[RPBE//r²SCAN+rVV10] fluorinated β-Ga₂O₃(010) with 11.6 F/nm², reaction Ga* + PMe3(g) → Ga(PMe3)* at a top Ga atom (originally bonded to 3 F and 2 O), 1.37 nm² surface cell (remark: not checked against measurements; the surface is metastable, as it has a lower form): reaction energy of the ligand's uptake = -1.35 eV